| formula | space group | case | functional | work function [eV] |
|---|---|---|---|---|
| TiMo3Ga2C2 | P3m1, #156 | (11-20) slab, slab thickness = 7.6 Å | r²SCAN | 3.86 |